We ran RPBE//r²SCAN+rVV10 on the reaction O-H* + WF6 → O-WF5* + HF (first ligand exchange) on α-quartz SiO2(0001) with 9.7 geminal silanols per nm² (simulation cell of area 1.44 nm²) (remark: r2SCAN+rVV10 missed its lab check on barriers; a lower path may exist) and found that its activation barrier (from the adsorbed state) is 1.52 eV, its transition-state energy (relative to the separated reactants) is 1.72 eV, its reverse barrier (from an intermediate) is 0.34 eV and its overall barrier (largest rise from any state to a later one, desorption included) is 1.72 eV. When the etch step (*Ge)(*GeH)2GeBr + HF(g) → (*Ge)(*GeH)GeBrF + *GeH2 (HF breaking the Ge-Ge chain bond) on Ge(110), with one H on each top Ge atom (1.36 nm² cell) is calculated with rev-vdW-DF2//r²SCAN+rVV10 (remark: r2SCAN+rVV10 missed its lab check on barriers), the activation barrier (from the adsorbed state) is 2.28 eV, the transition-state energy (relative to the separated reactants) is 2.02 eV and the reverse barrier is 0.97 eV.